Simulation summary

Within GGA-PBEsol, Ca2SnO4 (Pbca) is found to have a static permittivity (at 0 K) of 13.3.
Within GGA-PBEsol, CdSnO3 (Pnma) (remark: a very soft mode makes the permittivity uncertain along one axis; the gap is narrow, which makes responses unsure) is found to have a static permittivity (at 0 K) of 46.9.
Sr3Zr2O7 (Cmc21) was studied in GGA-PBEsol (remark: not checked against measurements), where its static permittivity (at 0 K) equals 28.1.
Within r²SCAN+rVV10 with PBEsol's Born charges and ε∞, Sr2SnO4 (P42/ncm) is found to have a static permittivity (at 0 K) of 14.6.